Within r2SCAN, Ru_Al at the (101)[010] symmetric tilt grain boundary in θ-CuAl₂ (most stable site, one solute atom per 0.92 nm²) (remark: a lower structure of the clean boundary exists) is found to have a shortest Ru-Al distance from the solute of 2.41 Å, a shortest Ru-Cu distance from the solute of 2.57 Å, a Bader charge of the Ru solute of -2.84 e and a Voronoi volume of the Ru solute of 13.7 Å³.
ruthenium atom in place of scandium at the Σ5 [001](310) symmetric tilt grain boundary in L12 Al₃Sc (most stable site, one solute atom per 1.06 nm²) was studied in r2SCAN, where its shortest Ru-Al distance from the solute equals 2.41 Å, its shortest Ru-Sc distance from the solute equals 2.63 Å, its Bader charge of the Ru solute equals -5.16 e and its Voronoi volume of the Ru solute equals 12.9 Å³.
substitutional Ru at the Ir site of the Σ5 (310)[001] symmetric tilt grain boundary in CsCl-type IrAl (most stable site, one solute atom per 0.85 nm²) was studied in r2SCAN, where its shortest Ru-Al distance from the solute equals 2.48 Å, its shortest Ru-Ir distance from the solute equals 2.95 Å, its Bader charge of the Ru solute equals -1.95 e and its Voronoi volume of the Ru solute equals 13.2 Å³.